{"compound": "hydrogen-terminated silicon (100)-(2×1) with one hydrogen atom at each end of every dimer", "system": "band of the symmetric C-H stretch of CH2 bonded to two C (mixed with the symmetric C-H stretch of CH2 bonded to C and Si; one mode per cell) at the reacting site after the step Si-H* + Si(nPr)Cl3 → Si-Si(nPr)Cl2* + HCl, lateral cell size 1.2 nm²", "method": "r2SCAN+rVV10", "remark": "not checked against measurements; the product may have lower forms", "infrared intensity (per cell, field normal to the surface) [km/mol]": 3.3}
{"compound": "SiO₂(101) (α-cristobalite, 4.9 single silanols/nm²)", "system": "band of the bend of OH bonded to Si (mixed with the Si-O stretch of OH bonded to Si; bend of OH bonded to Hf and Si; the higher in wavenumber of 2 such; one mode per cell) at the reacting site after the step Hf-O-H* + AlMe3 → Hf-O-AlMe2* + CH4 (earlier: HfCl4 binds at O-H and loses Cl as HCl, then H2O replaces the grafted group's Cl with OH, releasing HCl (three times)), lateral cell size 1.6 nm²", "method": "PBEsol", "remark": "not checked against measurements; the product may have lower forms", "infrared intensity (per cell, field normal to the surface) [km/mol]": 44}
{"compound": "H/Ge(111) at 1 ML coverage (one H atop each surface Ge)", "system": "band of the symmetric Si-C stretch of CH3 bonded to Si (one mode per cell) at the reacting site after the step Ge-H* + SiMe3(NMe2) → Ge-SiMe3* + HNMe2, lateral cell size 1.2 nm²", "method": "PBEsol", "remark": "the product may have lower forms", "harmonic wavenumber [cm-1]": 616}
{"compound": "amorphous 2:1:3 indium-gallium-zinc oxide", "system": "O atom (bonded to 2 In and 2 Zn; 2.96 Å from the defect) at an O vacancy holding one H (charge -1; as H on metal; the missing O was bonded to 1 In, 1 Ga and 1 Zn; nearest metals Zn at 1.7 Å, Ga at 1.7 Å, In at 2.3 Å, In at 2.8 Å and Zn at 3.2 Å)", "method": "r2SCAN", "remark": "such values missed their lab check; a learned potential made the glass; it may ionize in a larger cell; metals trap two of the electrons, and in HSE06 such forms are almost never as stable as charge +1", "quadrupole coupling C_Q of ¹⁷O [MHz]": -3.30, "field-gradient asymmetry η": 0.71}
{"compound": "Al(CH₃)₂Cl_ad on the RhAl(110) facet terminated by both Al and Rh and already bearing CH₃ at a surface density of 7.9 nm⁻²", "system": "simulation cell of 1.01 nm² in the surface plane", "method": "r2SCAN+rVV10//rev-vdW-DF2", "remark": "the same calculation in rev-vdW-DF2 missed its lab check on clean surfaces; it binds differently on the clean surface", "change in adsorption energy from the clean surface (positive if weaker) [eV]": 1.13}
{"compound": "Rh(acac)3(ads) → Rh(CH₃C(O)CHC(CH₂)O)(acac)2(ads) + H(ads) on Al-precovered Rh(111) (11.4 Al/nm²)", "system": "1.57 nm² cell, acac: acetylacetonate", "method": "r2SCAN+rVV10//rev-vdW-DF2", "remark": "the same calculation in rev-vdW-DF2 missed its lab check on clean surfaces' barriers; the surface itself rearranges; the layer has a lower arrangement that the search missed; the search may have missed a lower arrangement of the layer; the slab's lower magnetic state isn't used", "activation barrier from the adsorbed reactant [eV]": 0.88}
{"compound": "the reaction cyclo[CH2CH2CH2CH2CH2CH2CHCH]* → cyclo[CH2CH2CH2CHCH2CH2CHCH]* + H* on Ir(100)", "method": "harmonic transition-state theory on RPBE//rev-vdW-DF2", "log10 of the forward rate constant in s⁻¹ (200 °C)": 1.1, "log10 of the forward rate constant in s⁻¹ (300 °C)": 3.0, "log10 of the forward rate constant in s⁻¹ (400 °C)": 4.4, "log10 of the backward rate constant in s⁻¹ (300 °C, per site at unit coverages)": 6.3, "log10 of the reaction probability per collision from the gas (300 °C)": -10.0}
{"compound": "monoclinic ZrO2", "space_group": "P21/c", "system": "Ir on Zr's site, charge +2, spin 3/2, about C1 symmetry, nucleus: O with 1 Ir at 1.94 Å and 3 Zr at 2.29 to 2.67 Å, 1.94 Å from the atom with the most spin", "method": "DD-PBE0 on HSE06 geometries", "isotropic ¹⁷O hyperfine coupling a [MHz]": -6.06, "axial ¹⁷O hyperfine coupling b (A∥ = a + 2b) [MHz]": 6.83, "quadrupole coupling eQVzz/h of ¹⁷O [MHz]": -4.43, "net spin on the atom (in its Voronoi cell) [electrons]": 0.237}
{"compound": "TaB₂", "space_group": "P6/mmm", "system": "Li diffusion by exchange with a vacancy, Ta-site substitutional–vacancy pair, vacancy also on the Ta site", "method": "optB86b-vdW on r2SCAN geometries", "remark": "not checked against measurements; activation energies built on it missed their lab check", "migration barrier (within the (001) plane) [eV]": 6.00, "upper bound on the migration barrier (in all three dimensions) [eV]": 8.53, "top of the highest hop in which the guest moves (above the lowest guest-vacancy pair) [eV]": 2.04}
{"compound": "Si-doped InSb (F-43m, 4.5×10²⁰ cm⁻³, 3.12% of Sb sites substituted)", "system": "ordered neutral dopants, r2SCAN+rVV10 lattice parameters of the pristine host, spin-orbit coupling neglected", "method": "TASK on r2SCAN geometries", "remark": "the same calculation in HSE06 missed its lab check", "rise of the absorption edge [eV]": 0.414, "optical effective mass of the holes [m_e]": 0.365, "unscreened plasma energy [eV]": 1.31}
{"compound": "reaction NH* → H* + N* on Al/Cu-terminated θ-CuAl2(101)", "method": "rev-vdW-DF2", "remark": "this method missed its lab check", "activation barrier from the adsorbed reactant [eV]": 1.30}
{"compound": "PtAl₂", "space_group": "Fm-3m", "system": "Ga_{Pt} center", "method": "optB86b-vdW on r2SCAN geometries", "remark": "not checked against measurements", "solution energy (against bulk Ga and bulk Pt) [eV]": 2.18}
{"compound": "Ni", "space_group": "Fm-3m", "system": "Si on Ni's site next to a vacancy of Ni, in the lowest form on its migration path", "method": "PBEsol", "remark": "a rival form or path lies close; the same calculation in RPBE missed its lab check", "lowest principal value of the elastic dipole (positive if it expands the crystal) [eV]": -6.2, "middle principal value of the elastic dipole (positive if it expands the crystal) [eV]": -5.5, "highest principal value of the elastic dipole (positive if it expands the crystal) [eV]": -5.5}
{"compound": "MgAl₂O₄ spinel", "system": "Rh_{Mg} center", "method": "HSE06", "distance from the Rh atom to its nearest neighbour, O (charge +3) [Å]": 1.82, "displacement of the Rh atom from the lattice site (charge +3) [Å]": 0.01, "distance from the Rh atom to its nearest neighbour, O (charge +2) [Å]": 1.88, "displacement of the Rh atom from the lattice site (charge +2) [Å]": 0.05, "distance from the Rh atom to its nearest neighbour, O (charge +1) [Å]": 1.91, "displacement of the Rh atom from the lattice site (charge +1) [Å]": 0.18}
{"compound": "Al3Zr", "space_group": "I4/mmm", "system": "free-standing 1.94 nm thick (001) film, D023 structure, 13 atomic layers, both faces Al-terminated and cut 2.14 Å above the next Al/Zr layer", "method": "RPBE on rescaled r2SCAN geometries", "density of states at the Fermi level [states/(eV atom)]": 0.464}
{"compound": "aqueous cleavage of the Si-Si bond of SiH2(NH2)-SiH3 (a cluster model of silicon-rich nitride) by water", "system": "+3 explicit H2O, pure H2O, associative", "method": "LC-ωPBE-D3(BJ)/SMD//B3LYP-D4", "remark": "this method missed its lab check; the change with temperature is unreliable", "log10 of the Eyring rate per bond in s⁻¹ (80 °C, in pure water)": 0.2, "log10 of the Eyring rate per bond in s⁻¹ (160 °C, in pure water)": 1.7}
{"compound": "InGaZnO₄ with an amorphous structure", "system": "Zn atom (with a share of the trapped electrons; neighbours O at 2.03, 2.04 and 2.07 Å; nearest metal In at 2.64 Å; 5.49 Å from the defect) at interstitial H (charge -1; as a hydroxyl; nearest metals Ga at 2.6 Å, Ga at 2.7 Å, In at 2.9 Å, Ga at 3.0 Å and Ga at 3.4 Å)", "method": "r2SCAN ΔSCF", "remark": "not checked against measurements; a learned potential made the glass; metals trap two of the electrons, and in HSE06 such forms are almost never as stable as charge +1; includes a lasting rearrangement of the glass; without the cell's charged background, about 0.2 eV higher per unit of positive charge", "core-level Zn 2p binding-energy shift (relative to its element's mean in the defect-free film) [eV]": 0.35}
{"compound": "amorphous In-Ga oxide (In:Ga = 2:1)", "system": "O atom (neighbours Ga at 1.85 Å (which has 4 O), In at 2.08 Å (5 O), In at 2.31 Å (5 O); 2.19 Å from the defect) at an O vacancy (charge +2; the missing O was bonded to 2 In and 2 Ga; nearest metals In at 2.1 Å, Ga at 2.2 Å, In at 2.2 Å, Ga at 2.5 Å and Ga at 3.7 Å)", "method": "LAK ΔSCF on r2SCAN geometries", "remark": "not checked against measurements; a learned potential made the glass; without the cell's charged background, about 0.2 eV higher per unit of positive charge", "core-level O 1s binding-energy shift (relative to its element's mean in the defect-free film) [eV]": 0.53}
{"compound": "polar orthorhombic (Pca21) ZrO2 with Ce on 6.25% of the cation sites", "system": "(001) film at +2% biaxial strain, one quasi-random Zr30Ce2O64 cell, uniform polarization reversal with the polar and spacer layers swapping roles", "method": "r2SCAN", "remark": "not checked against measurements", "energy of the reversed state relative to the start, with the dopants left in place [meV per formula unit]": 0.0, "spontaneous polarization (half the charge switched along c) [μC/cm²]": 39.9}
{"compound": "a free-standing (-111) film of 6 cation layers cut from monoclinic (P21/c) ZrO2", "system": "with 2 H2O taken up on each face, doped with 2 La for Zr and 1 O vacancy per 44 Å² cell, dopants in the outermost cation layer", "method": "r2SCAN+rVV10", "remark": "this method missed its lab check; includes a lasting rearrangement of the host", "segregation energy from the film's middle (negative if favorable) [eV per La]": -1.087}
{"compound": "gaseous CaO", "system": "name: calcium monoxide", "method": "binary-encounter-Bethe (BEB) theory on G0W0 levels//ωB97X-D3(BJ)", "remark": "this method missed its lab check", "peak total electron-impact ionization cross section [Å²]": 9.16}
{"compound": "As substituting for Si at the coincidence interface of C54 TiSi2(001) with N-terminated wurtzite AlN(000-1)", "system": "one solute atom per 0.79 nm², matched at 4:9 surface cells, rotated by 0.1°, AlN strained by 2.5% and 1.9%, with a the shortest axis and c the longest", "method": "r2SCAN", "remark": "this method missed its lab check; an idealized interface, with no sites tried inside the AlN; the conductor would break within itself first; the fracture surfaces are metastable", "Rice-Wang change in the work of separation per solute atom (negative if embrittling) (solute on the TiSi2 fracture surface) [eV]": -1.02, "change in the work of separation per area (solute on the TiSi2 fracture surface) [J/m²]": -0.21}
{"compound": "Ta adatom on a freestanding 2H-MoS₂ monolayer", "method": "HSE06", "remark": "the same atoms are lower as another defect; such sites, shapes and spins missed their lab check", "net spin moment (charge +1) [μB]": 0.0, "distance from the Ta atom to its nearest neighbour, S (charge +1) [Å]": 2.30, "height of the Ta atom above the sheet's outer atomic plane (charge +1) [Å]": 0.29, "Bader charge of the Ta atom (charge +1) [e]": 1.50, "net spin moment (charge 0) [μB]": 1, "distance from the Ta atom to its nearest neighbour, S (charge 0) [Å]": 2.31}
{"compound": "MoN", "space_group": "Pnma", "system": "V_Mo–P complex, P coordination: 3 N, incl. E_f(V_Mo) vs. elemental Mo, P source: P2 gas", "method": "RPBE on rescaled r2SCAN geometries", "remark": "not checked against measurements; the defect's cell may have distorted, which slightly raises its energy", "solution energy (without zero-point energy) [eV]": 2.71, "solution energy (with zero-point energy from r2SCAN) [eV]": 2.76}